Calculated properties

| compound | method | remark | result |
|---|---|---|---|
| on Mo(321), the step Mo(CH₃C(O)CHC(CH₂)O)(a) → Mo(a) + CH₃C(O)CHC(CH₂)O(a) | harmonic transition-state theory on optB88-vdW//rev-vdW-DF2 | the same calculation in rev-vdW-DF2 missed its lab check on barriers | base-10 logarithm of the forward reaction rate constant in s⁻¹ at 200 °C 4.4; base-10 logarithm of the forward reaction rate constant in s⁻¹ at 300 °C 5.8; base-10 logarithm of the forward reaction rate constant in s⁻¹ at 400 °C 6.8; common logarithm of the rate constant of the back reaction in s⁻¹ per site, at 300 °C and unit coverages 5.4 |
| CHCCHCCHCHO* → CHCCHCCHCO* + H* on Ru(0001) | harmonic transition-state theory on r²SCAN+rVV10//rev-vdW-DF2 | the same calculation in rev-vdW-DF2 missed its lab check on barriers | base-10 logarithm of the forward reaction rate constant in s⁻¹ at 200 °C 13.0; base-10 logarithm of the forward reaction rate constant in s⁻¹ at 300 °C 13.1; base-10 logarithm of the forward reaction rate constant in s⁻¹ at 400 °C 13.1; common logarithm of the rate constant of the back reaction in s⁻¹ per site, at 300 °C and unit coverages 8.3; base-10 logarithm of the reactive sticking coefficient at 300 °C 0.0 |